Simulation summary

* loss of F⁻ from (CF3)2CHOH on gas-phase electron attachment to leave neutral CF3CH(CF2)OH, parent molecule: hexafluoroisopropanol: r2SCAN-D4//ωB97X-D3(BJ) (remark: not checked against measurements) Eth (thermochemical, 0 K) 1.89 eV
* gas-phase dissociative ionization e⁻ + In(C5Me5)Me2 → In(C5Me5)Me⁺ + CH3 + 2 e⁻: B2GP-PLYP-D3(BJ)//ωB97X-D3(BJ) (remark: not checked against measurements) Eth (thermochemical, 0 K) 7.76 eV
* gas-phase ion-pair formation e⁻ + MoCpMe → MoMe⁺ + Cp⁻ + e⁻: ωB97M-V//ωB97X-D3(BJ) (remark: not checked against measurements) Eth (thermochemical, 0 K) 8.71 eV
* the gas-phase dissociative electron attachment e⁻ + GaMe(iBu) → GaMe + iBu⁻: r2SCAN-D4//ωB97X-D3(BJ) (remark: not checked against measurements) Eth (thermochemical, 0 K) 1.38 eV